Calculated properties

[r²SCAN+rVV10] Rb3LiHf11Te24 (space group P-1, triclinic), Cu in an interstitial position: lattice volume expansion due to a single copper interstitial = -0.1 Å³, change in the cell's net magnetic moment due to a single copper interstitial = 0.00 μB
[r2SCAN meta-GGA] Hg2GeTe3Se (space group P-4), interstitial Cu (remark: in a cell of 28 atoms): lattice volume expansion due to a single copper interstitial = 18.6 Å³
[r²SCAN+rVV10] Cd3Te2Se (space group Cc, monoclinic), Cu in an interstitial position: lattice volume expansion due to a single copper interstitial = 17.8 Å³
[r²SCAN+rVV10] cinnabar HgTe, Cu in an interstitial position: lattice volume expansion due to a single copper interstitial = -4.8 Å³, change in the cell's net magnetic moment due to a single copper interstitial = 0.00 μB
[r²SCAN+rVV10] Cd30TiSe32 (space group P-43m, cubic), Cu in an interstitial position: lattice volume expansion due to a single copper interstitial = 9.2 Å³, change in the cell's net magnetic moment due to a single copper interstitial = 1 μB
[r2SCAN meta-GGA] Hg2GeO4 (space group Fddd, orthorhombic), Cu in an interstitial position: lattice volume expansion due to a single copper interstitial = 12.7 Å³, change in the cell's net magnetic moment due to a single copper interstitial = 0.00 μB